wurtzite zinc monoxide [P63mc], S replacing O adjacent to Cu replacing Zn (S_O–Cu_Zn), charge +2, spin 1/2, about C1 symmetry, nucleus: Zn with 4 O at 1.91 to 2.03 Å and 1 Cu at 2.59 Å, 2.59 Å from the atom with the most spin
functional: PBEsol on HSE06 geometries
remark: the isotropic part lacks core polarization
isotropic part of the zinc-67 hyperfine coupling: -4.14 MHz
⁶⁷Zn dipolar hyperfine coupling T (A∥ = a_iso + 2T): 1.10 MHz